First-principles data

a free-standing (211) film of 5 cation layers cut from antipolar orthorhombic (Pbca) Hf0.5Zr0.5O2, indexed on a 10.0 × 5.2 × 5.1 Å cell, Hf and Zr in alternate planes, at +3% biaxial strain, bare | LDA on r2SCAN+rVV10 geometries (remark: not checked against measurements) | energy of the equally strained crystal that it was cut from relative to the bulk monoclinic (P21/c) phase without strain 134.1 meV per cation
bare CoSi2(111), ending in a Si-Co-Si trilayer, O atom (in Cl2OW; bonded to W, and to Si and Co of the surface) of reacted WOCl4 (split into Cl2OW (on Co and Si), Cl (on Si) and Cl (on Co and Si)), coverage 0.91 per nm² | RPBE ΔSCF on r2SCAN+rVV10 geometries (remark: not checked against measurements; other products may be lower) | core-level O 1s binding-energy shift (relative to O bonded to W in gaseous WOCl4, after adding the adsorbate-free surface's work function) -2.81 eV
amorphous SiO2 surface with 4.1 OH groups per square nanometer, reaction (O)2ZrCl2* + H2O → (O)2ZrCl(OH)* + HCl (co-reactant's ligand exchange; following O-H* + ZrCl4 → O-ZrCl3* + HCl and then O-H* + O-ZrCl3* → (O)2ZrCl2* + HCl; the grafted Zr is bonded to two O and one OH of the surface), in-plane supercell area of 1.45 nm² | r2SCAN+rVV10 (remark: this method missed its lab check on barriers; one patch of a glass that a learned potential made) | activation barrier (from the adsorbed state) 0.90 eV | transition-state energy (relative to the separated reactants) -0.20 eV | reverse barrier (from the adsorbed products) 0.00 eV | overall barrier (largest rise from any state to a later one, desorption included) 1.50 eV
amorphous multicomponent oxide with In, Ga and Zn cations in a mole ratio of 3:2:1, O atom (bonded to 3 Ga; 2.48 Å from the defect) at interstitial H (charge -1; as a hydroxyl; nearest metals Ga at 2.3 Å, Ga at 2.6 Å, Zn at 2.6 Å, Ga at 2.7 Å and In at 2.9 Å) | HSE06 on r2SCAN geometries (remark: such values missed their lab check; a learned potential made the glass; it may ionize in a larger cell; metals trap two of the electrons, and in HSE06 such forms are almost never as stable as charge +1) | quadrupole coupling C_Q of ¹⁷O 5.67 MHz
SiHF* → SiH* + F* on Si-terminated ZrSi2(021) (c < a < b) | optB88-vdW//rev-vdW-DF2 (remark: the same calculation in rev-vdW-DF2 missed its lab check; the barrier may be too low, as DFT didn't follow the whole path) | activation barrier from the adsorbed reactant 0.54 eV
clean, 2×1-reconstructed (001) face of germanium, band of the symmetric Ge-H stretch of GeH3 bonded to Ge (one mode per cell) at the reacting site after the step GeH4(g) → GeH3* + H* (at the two atoms of one dimer (bare Ge and bare Ge)), in-plane cell area of 2.6 nm² | DFT-PBEsol (remark: not checked against measurements; the product may have lower forms; rough, from few k-points) | infrared intensity (per cell, summed over both in-plane directions) 66 km/mol
AlP (F-43m) with Mg on 6.25% of the Al sites (1.5×10²¹ cm⁻³), periodic array of neutral dopants, at the undoped r2SCAN lattice, no spin-orbit coupling | LAK on r2SCAN geometries (remark: the same calculation in HSE06 missed its lab check) | optical effective mass (undoped host with as many holes in rigid bands) 0.692 m_e | unscreened plasma energy (undoped host with as many holes in rigid bands) 1.74 eV
NbB2 [P6/mmm, no. 191], osmium-for-boron substitution (Os(B)) | optB86b-vdW on r2SCAN geometries (remark: not checked against measurements) | solution energy (against bulk Os and bulk B) 3.66 eV
fluorinated α-Al2O3(0001) (15.3 bridging F/nm²), surface F atom (bonded to C of the adsorbate; 1.7 Å above the adsorbate-free surface's top heavy atom) beside reacted CH2 (turned into CH2F (with F from the slab, on Al)), adsorbate coverage of 0.73 per nm² | PBEsol ΔSCF on r2SCAN+rVV10 geometries (remark: its lab check passed, but had no case like this; other products may be lower) | core-level F 1s binding energy (from the vacuum level of the adsorbate-free surface, calibrated to one measured line) 691.71 eV
TiB2 [P6/mmm, no. 191], diffusion of interstitial iridium | optB86b-vdW on r2SCAN geometries (remark: not checked against measurements; may not be converged with the cell's size) | solution energy at the highest saddle (against bulk Ir) 11.61 eV
hexagonal La2O3 [P-3m1], F on O's site next to Ge on La's site, charge +1, spin 1/2, on the O site with 6 La at a mean 2.73 Å, about Cs symmetry, nucleus: La with 6 O at 2.33 to 2.69 Å and 1 F at 2.69 Å, 3.97 Å from the atom with the most spin, mean of 2 alike | r2SCAN on HSE06 geometries (remark: this charge is never the stable one; the isotropic part lacks core polarization) | isotropic ¹³⁹La hyperfine coupling a 15.4 MHz | axial ¹³⁹La hyperfine coupling b (A∥ = a + 2b) 1.79 MHz
SiH4* + Br* → SiH3* + HBr* step on Si-terminated NbSi2(10-12) bearing a Br precoverage of 6.5 atoms per nm², in-plane cell area 1.53 nm² | optB88-vdW//rev-vdW-DF2 (remark: not checked against measurements; the surface itself rearranges) | reaction energy (each species adsorbed separately) 0.66 eV
cubic BAs [F-43m], interstitial Ag | r2SCAN with HSE06 band edges + a hydrogenic model with r2SCAN's band mass (remark: a lower state may be missing; less sure for a partly filled d or f shell) | transition level above valence band (+1/0) 1.78 eV | transition level below conduction band (+1/0) 0.05 eV
bare θ-TaN(0001), Ta-terminated, etch step ClF3(g) → Cl (on 3 Ta) + 3 F (each on 3 Ta) (ClF3 breaking its Cl-F bond), surface area of 0.89 nm² per cell | r2SCAN+rVV10 (remark: not checked against measurements; no saddle was found; the surface is metastable, as it has a lower form) | activation barrier (from the start of the path) 0.00 eV
In-Zn-O in the amorphous phase (In:Zn at. ratio 5:1), In atom (bonded to 5 O; to 4 O without the defect; 2.58 Å from the defect) at interstitial H (charge -1; as a hydroxyl; nearest metals Zn at 2.5 Å, In at 2.6 Å, In at 2.9 Å, In at 2.9 Å and In at 3.0 Å) | LAK on r2SCAN geometries (remark: such values missed their lab check, which had only other elements; a learned potential made the glass; it may ionize in a larger cell; metals trap two of the electrons, and in HSE06 such forms are almost never as stable as charge +1) | quadrupole coupling C_Q of ¹¹⁵In 80 MHz
interstitial H near the Si(110)/SiO2 interface, d = 0.3 Å into Si from interface 1, 1-fold Si coordination for q = +1, 1-fold for q = -1 | DFT-HSE06 (remark: one site in one model; its rebonding leaves an atom further out short of a bond; this method missed its lab check) | effective correlation energy U (charge 0) -0.71 eV
amorphous In-Ga-Zn oxide (In:Ga:Zn = 4:2:3), Ga atom (neighbours O at 1.82, 1.86 and 1.93 Å; H at 1.56 Å; nearest metal Zn at 2.84 Å; 1.56 Å from the defect) at an O vacancy holding one H (charge -1; as H on metal; the missing O was bonded to 1 In, 1 Ga and 1 Zn; nearest metals Ga at 1.8 Å, Zn at 2.5 Å, In at 2.6 Å, Zn at 3.0 Å and In at 3.5 Å) | HSE06 ΔSCF on r2SCAN geometries (remark: not checked against measurements; a learned potential made the glass; it may ionize in a larger cell; metals trap two of the electrons, and in HSE06 such forms are almost never as stable as charge +1; without the cell's charged background, about 0.2 eV higher per unit of positive charge) | core-level Ga 2p binding-energy shift (relative to its element's mean in the defect-free film) 0.21 eV
gaseous W(NO), name: nitrosyltungsten | binary-encounter-Bethe (BEB) theory on G0W0 levels//ωB97X-D3(BJ) (remark: not checked against measurements; a ground state's spin is unsure; spin-contaminated) | total electron-impact ionization cross section at 70 eV 10.7 Å² | total electron-impact ionization cross section at 100 eV 10.3 Å² | total electron-impact ionization cross section at 200 eV 8.20 Å² | total electron-impact ionization cross section at 500 eV 4.86 Å² | total electron-impact ionization cross section at 1000 eV 2.96 Å²
one O atom on free-standing monolayer h-BN with a vacancy cluster of one N and its three nearest neighbours, in its deepest site | rev-vdW-DF2 on r2SCAN+rVV10 geometries (remark: bonds of the sheet break open) | net spin moment 1.87 μB
gas-phase addition MoO2(acac)2 + SiH2Cl2 → MoO(SiH2ClO)(acac)2Cl, acac: acetylacetonate | ωB97M-V//ωB97X-D3(BJ) (remark: not checked against measurements; part of the path wasn't followed, so the barrier may be higher) | activation enthalpy at 298 K (from separated reactants, singlet path) 47.4 kJ/mol
otherwise clean GaAs(110), reaction AsH3(g) + Cl* → AsH2* + HCl(g) (exchange with a surface group; the molecule's H atom bonds to the surface group's Cl atom, and the rest of the molecule stays on the surface) at a surface Ga atom, a neighbouring As bears H, 1.35 nm² cell | transition-state theory on rev-vdW-DF2//r2SCAN+rVV10 (remark: not checked against measurements; the barrier may be largely the molecule's release from another site; the products lie above the transition state) | log10 of the rate of crossing the barrier in s⁻¹ (from the gas at 1 Torr, per free site, 400 °C) -2.0 | log10 of the rate of crossing the barrier in s⁻¹ (from the gas at 1 Torr, per free site, 550 °C) -1.2 | log10 of the rate of crossing the barrier in s⁻¹ (from the gas at 1 Torr, per free site, 700 °C) -0.6 | log10 of the rate constant of crossing the barrier in s⁻¹ (from the adsorbed state, 400 °C) 3.9 | log10 of the rate constant of crossing the barrier in s⁻¹ (from the adsorbed state, 550 °C) 5.4 | log10 of the rate constant of crossing the barrier in s⁻¹ (from the adsorbed state, 700 °C) 6.5
bare monoclinic ZrO2(-111), etch step *ZrBr + HBr(g) → *ZrBr-Br + H (on 1 O), where Br is shared with Zr (HBr splitting its H-Br bond; once the site has reacted with 1 HBr), 1.33 nm² cell | ωB97M-V//r2SCAN+rVV10 (remark: not checked against measurements) | adsorption energy before reaction (negative if bound) -0.58 eV
Ga-Zn-O in the amorphous phase (Ga:Zn at. ratio 5:1), Ga atom (with a share of the trapped electrons; neighbours O at 1.94, 1.96 and 1.99 Å; nearest metal Zn at 2.49 Å; 2.6 Å from the defect) at interstitial H (charge -1; as a hydroxyl; nearest metals Ga at 2.4 Å, Ga at 2.5 Å, Ga at 2.5 Å, Ga at 2.6 Å and Zn at 2.6 Å) | HSE06 ΔSCF on r2SCAN geometries (remark: not checked against measurements; a learned potential made the glass; metals trap two of the electrons; includes a lasting rearrangement of the glass; without the cell's charged background, about 0.2 eV higher per unit of positive charge) | core-level Ga 2p binding-energy shift (relative to its element's mean in the defect-free film) -0.30 eV
one Rh atom replacing one Al atom 5.8 Å under the Al-terminated (100) face of RuAl | r2SCAN+rVV10 on rescaled rev-vdW-DF2 geometries (remark: the same calculation in rev-vdW-DF2 missed its lab check on pure metals) | substitution energy (Rh taken from solid Rh, Al returned to solid Al) 2.38 eV